r²SCAN+SOC predicts that Sn4MoNb in I4/mcm has a density of states within about 0.4 eV of the Fermi level of 0.563 states/eV per atom.
r²SCANh predicts that InGa2P2As in Imm2 has a computed band gap of 1.69 eV.
hybrid DFT (HSE06) predicts that a (10-10) film of CuSe2 (about 10 Å thick) has a computed band gap of 0.00 eV.
HSEsol predicts that substitutional bismuth on the tin site (site 2 of 4) in Sn4GeSi7 in P1 (1 out of 12) has a density of states within about 0.4 eV of the Fermi level of 0.125 states/eV per atom.